Computed values

- CuZn [No. 221], under [111] uniaxial tensile stress: r²SCAN (remark: past the first instability in r2SCAN) distance between the Cu-Zn neighbours that the load stretches most (at 20% tensile strain) 3.034 Å